Calculated properties

With RPA@r²SCAN, we obtain for Bi2CF2 (space group P-3m1) a formation energy of -0.6 eV per atom.

Calculations on CoAlNO (space group Pmc2$_{1}$) with LDA+U+SOC (remark: not the ground state) yield a net magnetic moment of 0.7 μB per atom.

Calculations on ZrHfCu (space group P4/nmm) with SevenNet-l3i5 (machine-learned potential) yield a shear modulus (Hill average) of 34.59 GPa, a Young's modulus (Hill average) of 93.52 GPa, an elastic constant C11 of 151.0 GPa, an elastic constant C12 of 77.20 GPa, an elastic constant C13 of 90.24 GPa and an elastic constant C33 of 130.3 GPa.

Calculations on alpha-WCl$_{6}$ (at 1.5 GPa) with HSE06+D3 yield a change in volume of -13.33 %.